Compound; Symmetry; Theory; Energy of formation [eV per atom]
orthorhombic Y4AsP2Te; Cmmm; DFT-r2SCAN; -1.8
tetragonal FrRbNa2OBr2; I4mm; DFT-PBEsol; -1.5